Computed values

amorphous InGaZnO4 of low density (5.24 g/cm³), Ga atom (bonded to 4 O; 2.78 Å from the defect) at an O vacancy (charge +2; the missing O was bonded to 1 In, 1 Ga and 1 Zn; nearest metals In at 2.3 Å, Zn at 2.4 Å, Ga at 2.8 Å, In at 3.1 Å and Ga at 3.4 Å) by DFT-r2SCAN (remark: such values missed their lab check; a learned potential made the glass) -> quadrupole coupling C_Q of ⁷¹Ga 25.1 MHz, field-gradient asymmetry η 0.70
Ga2O3 (amorphous), Ga atom (bonded to 4 O and 1 H; to 4 O without the defect; 1.86 Å from the defect) at interstitial H (charge -1; as H on metal; nearest metals Ga at 1.5 Å, Ga at 1.9 Å, Ga at 2.9 Å, Ga at 3.2 Å and Ga at 3.3 Å) by DFT-r2SCAN (remark: such values missed their lab check; a learned potential made the glass; usually not the lowest form at this charge) -> quadrupole coupling C_Q of ⁷¹Ga -30.5 MHz, field-gradient asymmetry η 0.59
amorphous 1:3:2 indium-gallium-zinc oxide, Ga atom (bonded to 4 O at 1.80 to 1.88 Å) (the lower in coupling of 2 such), defect-free quenched configuration #5 by r²SCAN with semicore states (remark: such values missed their lab check; a learned potential made the glass) -> quadrupole coupling C_Q of ⁷¹Ga -18.8 MHz
amorphous Ga-Zn oxide (Ga:Zn = 2:1), Ga atom (bonded to 5 O; to 4 O without the defect; 2.83 Å from the defect) at interstitial H (charge -1; as a hydroxyl; nearest metals Zn at 2.4 Å, Zn at 2.5 Å, Zn at 2.6 Å, Zn at 2.8 Å and Ga at 2.8 Å) by DFT-r2SCAN (remark: such values missed their lab check; a learned potential made the glass; metals trap two of the electrons, and in HSE06 such forms are almost never as stable as charge +1; includes a lasting rearrangement of the glass) -> quadrupole coupling C_Q of ⁷¹Ga -14.8 MHz, field-gradient asymmetry η 0.67
amorphous 2:2:1 indium-gallium-zinc oxide, Ga atom (bonded to 4 O; 3.28 Å from the defect) at interstitial H (charge -1; as H on metal; nearest metals In at 1.7 Å, Ga at 2.5 Å, Ga at 2.6 Å, Ga at 3.3 Å and Ga at 3.3 Å) by LAK on r²SCAN geometries (remark: such values missed their lab check; a learned potential made the glass; the structure isn't a minimum in HSE06; usually not the lowest form at this charge) -> quadrupole coupling C_Q of ⁷¹Ga 17.8 MHz
amorphous In-Ga-Zn oxide (In:Ga:Zn = 1:3:6), Ga atom (bonded to 4 O at 1.79 to 1.89 Å), defect-free, quenched sample 3 by HSE06 on r²SCAN geometries (remark: such values missed their lab check; a learned potential made the glass) -> quadrupole coupling C_Q of ⁷¹Ga -16.4 MHz
amorphous Ga-Zn oxide (Ga:Zn = 5:1), Ga atom (with a share of the trapped electrons; neighbours O at 1.92, 1.92 and 1.93 Å; H at 2.15 Å; nearest metal Ga at 2.44 Å; 1.54 Å from the defect) at an O vacancy holding one H (charge -1; as H on metal; the missing O was bonded to 3 Ga; nearest metals Ga at 1.5 Å, Ga at 1.7 Å, Ga at 1.9 Å, Ga at 3.3 Å and Ga at 3.5 Å) by DFT-r2SCAN (remark: such values missed their lab check; a learned potential made the glass; metals trap two of the electrons, and in HSE06 such forms are almost never as stable as charge +1) -> quadrupole coupling C_Q of ⁷¹Ga -30.4 MHz, field-gradient asymmetry η 0.08
amorphous 1:2:1 indium-gallium-zinc oxide, Ga atom (bonded to 4 O; 4.00 Å from the defect) at an O vacancy (charge 0; the missing O was bonded to 3 Ga; nearest metals Ga at 1.5 Å, Ga at 1.7 Å, Ga at 2.6 Å, Ga at 3.4 Å and Zn at 3.4 Å) by HSE06 on r²SCAN geometries (remark: such values missed their lab check; a learned potential made the glass) -> quadrupole coupling C_Q of ⁷¹Ga -18.7 MHz
amorphous indium-gallium oxide (3:1 In:Ga), Ga atom (bonded to 5 O; 2.91 Å from the defect) at interstitial H (charge +1; as a hydroxyl; nearest metals In at 2.6 Å, In at 2.7 Å, In at 2.8 Å, Ga at 2.9 Å and In at 3.5 Å) by LAK on r²SCAN geometries (remark: such values missed their lab check; a learned potential made the glass) -> quadrupole coupling C_Q of ⁷¹Ga -17.4 MHz